DFT results

formula  symmetry  case  theory  remark  isotropic hyperfine parameter a(¹¹¹Cd) [MHz]  anisotropic ¹¹¹Cd hyperfine coupling constant b (A∥ = a + 2b) [MHz]
wurtzite GaN  P63mc  S_{N}–Cd_{Ga} center, charge +1, spin 1/2, about C1 symmetry, nucleus: Cd with 3 N at 2.10 to 2.21 Å and 1 S at 2.40 Å, part of the defect, 2.21 Å from the atom with the most spin  PBEsol on HSE06 geometries  the isotropic part lacks core polarization  131  -23.1
bixbyite In2O3  Ia-3  Cd_{In} defect, charge +1, spin 1, on the In site with 6 O at a mean 2.19 Å, about C2 symmetry, nucleus: Cd with 6 O at 2.15 to 2.36 Å, part of the defect, 2.34 Å from the atom with the most spin  HSE06  a lower, rearranged state exists; the isotropic part lacks core polarization  394  8.41
β-Ga2O3  C2/m  Cd on Ga's site, charge 0, spin 1/2, on the Ga site with 6 O at a mean 2.00 Å, about C1 symmetry, nucleus: Cd with 6 O at 2.11 to 2.26 Å, part of the defect, 2.17 Å from the atom with the most spin  r²SCAN on HSE06 geometries  the isotropic part lacks core polarization  330  -55.3